Computed values

Crystal; Case; Functional; Remark; ¹⁷O QCC (C_Q) [MHz]
non-crystalline In–Ga–Zn oxide with [In]:[Ga]:[Zn] = 4:1:1; "O atom (bonded to 2 In and 1 Ga; 2.87 Å from the defect) at interstitial H (charge -1; as a hydroxyl; nearest metals In at 2.6 Å, In at 2.6 Å, Zn at 2.7 Å, In at 2.8 Å and In at 2.8 Å)"; LAK on r2SCAN geometries; "such values missed their lab check; a learned potential made the glass; metals trap two of the electrons, and in HSE06 such forms are almost never as stable as charge +1"; 4.67